First-principles data

Task: estimate the DFT (r2SCAN) result for an O atom (bonded to 2 In and 1 Ga; to 2 In, 1 Ga and 1 Zn without the defect; 3.51 Å from the defect) at interstitial H (charge +1; as a hydroxyl; nearest metals Zn at 2.4 Å, Ga at 2.5 Å, Zn at 2.5 Å, In at 2.9 Å and In at 3.1 Å) in amorphous InGaZnO_x (In/Ga/Zn molar ratio 3/2/1) (remark: such values missed their lab check; a learned potential made the glass).
Answer: ¹⁷O quadrupolar coupling constant C_Q 4.02 MHz and EFG asymmetry parameter η 0.28

Q: What does binary-encounter-Bethe (BEB) theory on G0W0 levels//ωB97X-D3(BJ) give for gaseous SiH3(OSiMe3) (name: (trimethylsiloxy)silane) (remark: not checked against measurements)?
A: The Maxwellian-averaged ionization rate coefficient at an electron temperature of 2 eV is 2.9e-16 m³/s, the Maxwellian-averaged ionization rate coefficient at an electron temperature of 3 eV is 2.9e-15 m³/s, the Maxwellian-averaged ionization rate coefficient at an electron temperature of 5 eV is 2.2e-14 m³/s and the Maxwellian-averaged ionization rate coefficient at an electron temperature of 10 eV is 1.2e-13 m³/s.

Q: What does DFT (r2SCAN) give for one boron atom introduced into the amorphous WN structure (in one cell, at the highest saddle of the easiest endless path, with nearby atoms N 1.43, W 2.11, W 2.43, W 2.55, W 2.59, W 2.69 Å away, without zero-point energy) (remark: not checked against measurements; one hop may have a higher saddle; an unconverged hop may be higher; for H in metallic glasses such barriers are mostly above the measured ones; a learned potential made the glass)?
A: The activation energy for B permeation per atom, with respect to α-rhombohedral B is 2.04 eV.

Task: estimate the ωB97M-V with measured sublimation enthalpies result for the reaction Ti(CH3CH(CH3)O)4(g) → Ti(s) + 4 C2H2(g) + 4 CO(g) + 10 H2(g) (remark: this method missed its lab check).
Answer: ΔrH(298 K) 20.74 eV

Q: What does ωB97M-V with measured sublimation enthalpies give for the reaction Rh(acac)(cod)(g) + 67/4 O2(g) → Rh(s) + 13 CO2(g) + 19/2 H2O(g) (acac: acetylacetonate, cod: 1,5-cyclooctadiene) (remark: this method missed its lab check)?
A: The ΔrH(298 K) is -72.55 eV.

Task: estimate the DFT (PBEsol) result for the band of the C-C stretch of CH bonded to two C and Ru (mixed with the bend of CH bonded to two C and two Ru; the 4th highest in wavenumber of 4 such; one mode per cell) at the reacting site after the step RuCp2 → C10H9Ru* + H* (RuCp2 dissociates at a C-H bond of a ring) on clean Ru(0001) (1.0 nm² cell) (remark: the product may have lower forms).
Answer: average length of the stretching bonds 1.433 Å

Task: estimate the HISS result for Ti on Hf's site next to interstitial N in monoclinic HfO2 in P21/c (net spin 0 μB at charge +3 and 1 μB at charge +2, in a metastable form at charge +3).
Answer: configuration-coordinate difference ΔQ between the q = +3 and q = +2 equilibrium geometries 2.57 amu^½ Å and maximum displacement of any atom between the q = +3 and q = +2 geometries 0.13 Å

Q: What does LAK on r2SCAN geometries give for an O atom (bonded to 4 In at 2.10 to 2.27 Å) in non-crystalline In-Zn oxide of metal composition In:Zn = 5:1 (defect-free, quenched sample 4) (remark: such values missed their lab check; a learned potential made the glass)?
A: The ¹⁷O quadrupolar coupling constant C_Q is 2.29 MHz.

Q: What does r2SCAN-D4/SMD//B3LYP-D4 give for the aqueous cleavage of the Si-N bond of Si(NH2)(OH)2-NHSiH3 (a cluster model of silicon nitride) by water (helped by NH3) (3 further explicit waters, etchant at 1 mol/L, associative path) (remark: this method missed its lab check)?
A: The ΔG(isolated reactants → H-transfer TS4) at 25 °C is 18.9 kJ/mol, the free energy of the adduct INT4 relative to the isolated reactants at 25 °C is 9.5 kJ/mol and the Gibbs free energy change from the separated reactants to the product complex at 25 °C is -20.9 kJ/mol.

Task: estimate the r2SCAN+rVV10 result for the reaction S(g) → S(surface) on initially bare TiN(100), after adsorbing 8.4 S per nm² (0.71 nm² cell) (remark: not checked against measurements; a rebuilt layer, which a real surface needn't reach; the slab may be too thin).
Answer: avg. reaction energy, zero to current coverage -3.83 eV

Task: estimate the HSE06-D3(BJ)//r2SCAN+rVV10 result for the etch step (*Ge)GeHF2 + HF(g) + H2O(g) → *GeH + GeHF3(g) + H2O(g) (HF breaking the last Ge-Ge back bond, with H2O as the proton's relay) on Ge(111):H (1 H per top Ge) (1.25 nm² cell) (remark: r2SCAN+rVV10 missed its lab check on barriers; a lower path may exist).
Answer: activation energy Ea with respect to the adsorbed reactant state 1.88 eV, E(TS) − E(separated reactants) 1.04 eV and energy barrier for the back reaction from the adsorbed product complex 1.21 eV

Task: estimate the rev-vdW-DF2 result for dissociation of adsorbed Mo((CH₃)₃CN)2(N(CH₃)₂)2 into Mo((CH₃)₃CN)2(N(CH₃)₂) and N(CH₃)₂, both adsorbed, on molybdenum (110) precovered by 14.3 Zn atoms per square nanometre (1.75 nm² cell) (remark: this method missed its lab check on clean surfaces' barriers; DFT didn't follow the whole path; it binds differently on the clean surface).
Answer: ΔΔE_TS (covered − clean, each vs. gas phase) 3.51 eV